Calculated properties

When a surface Ge atom (bonded to 3 Ge, and to N of the adsorbate; 0.6 Å below the adsorbate-free surface's top heavy atom) beside the adsorbed product of the step Ta(NMe2)5 → Ta(NMe2)4* + NMe2* on unpassivated germanium (100) in the p(2×2) tilted-dimer structure (adsorbate coverage of 0.78 per nm²) is calculated with r²SCAN ΔSCF on r²SCAN+rVV10 geometries (remark: its lab check passed, but had no case like this; a 3p hole stands in for the 3d one; the product may have lower forms), the Ge 3d5/2 core ionization energy (relative to the vacuum level of the surface with no adsorbate, calibrated using one experimental peak) is 34.39 eV, the germanium 3d5/2 core-electron binding energy shift (ΔCEBE) from the same level in the substrate is 0.59 eV, the Ge 3d5/2 core-level shift excluding final-state screening, relative to the same line of the substrate is 0.49 eV and the screening component of the substrate-referenced germanium 3d5/2 binding-energy shift is 0.10 eV.
When a surface Ge atom (bonded to 3 Si, and to Si of the adsorbate; 0.5 Å below the adsorbate-free surface's top heavy atom) beside reacted SiF4 (split into F3Si (on Ge) and F (on Si)) on adsorbate-free (100) surface of Si0.5Ge0.5 with p(2×2)-ordered tilted dimers (adsorbate coverage of 0.82 per nm²) is calculated with HSE06 ΔSCF on r²SCAN+rVV10 geometries (remark: its lab check passed, but had no case like this; one random arrangement of the alloy; a 3p hole stands in for the 3d one; other products may be lower), the Ge 3d5/2 core ionization energy (relative to the vacuum level of the surface with no adsorbate, calibrated using one experimental peak) is 34.22 eV and the germanium 3d5/2 core-electron binding energy shift (ΔCEBE) from the same level in the substrate is 0.29 eV.